CoCuNiS4 in Imma, neutral cobalt on the nickel site (CoNi), 28 atoms/cell; PBEsol; density of states within about 0.4 eV of the Fermi energy: 0.462 states/eV per atom